First-principles data

Calculations on SnSe₂ (tin(IV) selenide) in P-3m1 (on the lattice of SnS2) with rev-vdW-DF2 (remark: without LO-TO splitting) yield a highest optical phonon frequency at Γ of 257 cm-1.

Calculations on In₂Sn₂Te₅ in P3m1 (P3m1 order with 36% unlike pairs) with LDA (remark: doubtful: it includes the strain energy of another functional's geometry) yield an energy relative to the P-3m1 ordering with 29% unlike pairs of -3.057 meV/atom.

Calculations on BiSc₃SeTe₅ in P2₁/m with r²SCAN yield a conduction-band effective mass of 0.72 mₑ.

Calculations on Lu4BiSbS4 in P4/mmm with OFR2 yield a calculated band gap of 0.0 eV.

Calculations on Ga₆MgSc in P4/mmm with GGA-PBEsol yield a bulk modulus of 70 GPa.

Calculations on AgNaIn2Se4 in I-42m with evGW@r2SCAN yield a calculated E_g^dir of 1.567 eV.

With WC, we obtain for SnTiVN4 in Cmc21 a N(E) within ~0.4 eV of E_F of 0.313 states/eV per atom.

With HSE, we obtain for Cs₃NbO₄ in Imm2 a calculated E_g^dir of 4.778 eV.

With r²SCAN, we obtain for F₆HgIr in R-3 a highest spin magnetic moment among all atomic sites of 0.601 μB.

With GGA-PBEsol, we obtain for BaFe₂LaO₆ in P4/mmm an average volume per atom of 12 A^3/atom.

With PET-OMat-S+D3(BJ) (machine-learned potential), we obtain for AuBrGaI₃ in P1 a G_H of 5.93 GPa, an E_VRH of 15.30 GPa, an isotropic Poisson ratio (VRH) of 0.289, a polycrystalline longitudinal sound velocity of 1.898 km/s, a transverse wave speed c_T in a polycrystalline solid of 1.033 km/s and a Debye temperature Θ_D from the average sound velocity of 103.7 K.

With HSE, we obtain for MgPtRhSc in F-43m an average volume per atom of 16 A^3/atom.

With GGA-PBEsol, we obtain for In3Ga2BSb6 in P3m1 (+1% biaxial strain in the (11-20) plane) an E_strain of 1.389 meV/atom and a ⟨σ_∥⟩ (tension positive) of 0.960 GPa.

Calculations on Mn₂PdTi₃ in P4/mmm (on the lattice of Hf3Mn2Pd) with GGA-PBEsol (remark: doubtful: the average over energy may be far from the value at the Fermi level itself, and can even change the other way) yield a N(E) within ~0.2 eV of E_F of 0.583 states/eV per atom.

With HSEsol, we obtain for CsTmO2 in R-3m a calculated band gap of 0.0 eV.

With rMS-RPBEl, we obtain for Ir2Pt in P-3m1 an average volume per atom of 14 A^3/atom.

Calculations on BaSrZr2As4O16 in C2/m (+1.2% shear strain between [010] and [001]) with HSE yield a calculated band gap of 5.5 eV.

Calculations on AlAs₄Ga₅Sb₂ in P3m1 (-1.2% biaxial strain in the (0001) plane) with GGA-PBEsol yield an average volume per atom of 24 A^3/atom.

Calculations on Al₄As₅B in I-4m2 (on the lattice of Al4BP5) with r2SCANh yield a calculated E_g^dir of 1.526 eV.

Calculations on V4CrSe4 in I4/m with PET-OMat-S (machine-learned potential) yield an elastic modulus C44 of 37.64 GPa and an isotropic Poisson ratio (VRH) of 0.254.

Calculations on Ba₂Br₆KNa in R3 with r²SCAN yield an average volume per atom of 39 A^3/atom.

Calculations on Pb₂SeTe in R-3m with r²SCAN yield an E − E(Imma ordering) of -13.73 meV/atom.

Calculations on H₄SrTi in R-3m with GGA-PBEsol yield a N(E) within ~0.2 eV of E_F of 0.355 states/eV per atom, a G_H of 36.61 GPa, an E_VRH of 94.29 GPa, an elastic modulus C11 of 109.0 GPa, an elastic modulus C12 of 52.70 GPa and an elastic modulus C13 of 44.15 GPa.

Calculations on Au₄In₃Sb₂Sn₃ in R3m (-0.5% biaxial strain in the (0001) plane) with PET-OMAD-S (machine-learned potential) yield an average volume per atom of 25 A^3/atom.